Computed values

cubic perovskite BaRuO₃ [No. 221] by PBEsol → average DOS within approximately ±0.2 eV of the Fermi level 0.595 states/eV per atom, spin polarization near EF 5.58 %
Ge2SbAuTe5 [P3m1], +2% biaxial strain in the (0001) plane by LDA → average DOS within approximately ±0.2 eV of the Fermi level 0.672 states/eV per atom